Formula	Space group	System	Functional	Eb (EF = Ev + Eg/2, > 0 is attractive) [eV]	Eb (n-type limit, EF = Ec, > 0 is attractive) [eV]
monoclinic hafnium oxide	P21/c	Ca_Hf-In_Hf complex	HSE06	-0.33	-0.33